Computed values

According to transition-state theory on rev-vdW-DF2//r2SCAN+rVV10, MoF6 adsorbed on clean a-Al₂O₃ surface (1.11 nm² cell, gas at 10 Pa) (remark: this method missed its lab check on desorption; one patch of a glass that a learned potential made; the adsorbed molecule has a nearly broken bond) has a log10 of the equilibrium fractional coverage by the intact molecule, ignoring reactions (250 °C) of 0.0.
At the transition-state theory on r2SCAN+rVV10 level, tetrakis(tert-butoxo)hafnium adsorbed on a full inhibitor layer of acetic acid (bound by AcOH + OH* → C2H3O2* + H2O; 6.7 per nm²), less one molecule per cell, on amorphous HfO2 with 6.7 OH per nm² (1.19 nm² cell, gas at 10 Pa) (remark: not checked against measurements; crowded by its periodic images; one patch of a glass that a learned potential made; with estimated vibrations) shows a log10 of the equilibrium fractional coverage by the intact molecule, ignoring reactions (250 °C) of -7.4.
At the transition-state theory on optB88-vdW//r2SCAN+rVV10 level, N,N-dimethylaniline adsorbed on bare (110) face of molybdenum (1.12 nm² cell, gas at 10 Pa) (remark: not checked against measurements) shows a log10 of the equilibrium fractional coverage by the intact molecule, ignoring reactions (250 °C) of 0.0.
At the transition-state theory on optB88-vdW//r2SCAN+rVV10 level, bis(ethylcyclopentadienyl)ruthenium adsorbed on a full inhibitor layer of butanal (bound by butanal → C4H8O*; 0.9 per nm²) on amorphous Si3N4 with 4.3 NH2 and 4.3 NH per nm² (1.16 nm² cell, gas at 10 Pa) (remark: not checked against measurements; one patch of a glass that a learned potential made; the slab has a lower form; with estimated vibrations) shows a log10 of the equilibrium fractional coverage by the intact molecule, ignoring reactions (250 °C) of -2.8.
According to transition-state theory on r2SCAN+rVV10, WCl5 adsorbed on a full inhibitor layer of acetic acid (bound by AcOH → C2H3O2* + ½ H2; 5.6 per nm²) on bare TiN(100) (1.78 nm² cell, gas at 10 Pa) (remark: not checked against measurements; each molecule is taken to wait as the bound ion; the adsorbed precursor is ionized, so this holds only at about one per cell; with estimated vibrations) has a log10 of the equilibrium fractional coverage by the intact molecule, ignoring reactions (400 °C) of -3.3.
At the transition-state theory on optB88-vdW//r2SCAN+rVV10 level, MoO2Cl2 adsorbed on a full inhibitor layer of aniline (bound by aniline + OH* → C6H6N* + H2O; 3.4 per nm²), less one molecule per cell, on amorphous SiO₂ with 4.1 OH/nm² (1.45 nm² cell, gas at 10 Pa) (remark: not checked against measurements; one patch of a glass that a learned potential made; the slab has a lower form; with estimated vibrations) shows a log10 of the equilibrium fractional coverage by the intact molecule, ignoring reactions (400 °C) of -8.1.
According to transition-state theory on optB88-vdW//r2SCAN+rVV10, HfCl4 adsorbed on a full inhibitor layer of iodoethane (bound by EtI → C2H4* + I* + ½ H2; 2.5 per nm²) on bare Ru(0001) (1.57 nm² cell, gas at 10 Pa) (remark: not checked against measurements; the inhibitors move aside, over an unknown barrier; with estimated vibrations) has a log10 of the equilibrium fractional coverage by the intact molecule, ignoring reactions (250 °C) of -10.0.
According to transition-state theory on rev-vdW-DF2//r2SCAN+rVV10, (cyclopentadienyl)tris(dimethylamido)hafnium adsorbed on a full inhibitor layer of 1,2,4-triazole (bound by triazole → C2H3N3*; 2.7 per nm²), less one molecule per cell, on bare (110) face of tungsten (1.48 nm² cell, gas at 10 Pa) (remark: not checked against measurements; with estimated vibrations) has a log10 of the equilibrium fractional coverage by the intact molecule, ignoring reactions (250 °C) of 0.0.
At the transition-state theory on r2SCAN+rVV10 level, 3-hexyne adsorbed on bare (111) face of copper (0.88 nm² cell, gas at 10 Pa) shows a log10 of the equilibrium fractional coverage by the intact molecule, ignoring reactions (250 °C) of 0.0.